Simulation summary

When GaMg2AsN4 (space group Pmn2_1, no. 31) is calculated with Boltzmann equation in r2SCAN, the proportion of κL due to wave-like phonon tunnelling at 300 K (Boltzmann equation, r2SCAN) is 0.39 %, the lattice thermal conductivity anisotropy ratio κ_max/κ_min at 300 K (BTE, r2SCAN) is 1.46, the lattice thermal conductivity along the least conductive direction at 300 K (r2SCAN) is 45.6 W/(m·K), the mean relative phonon linewidth at 300 K (BTE, r2SCAN) is 0.52 % and the direction-averaged lattice contribution to the thermal conductivity at 300 K from Boltzmann transport theory at the r2SCAN level is 59.12 W/(m·K).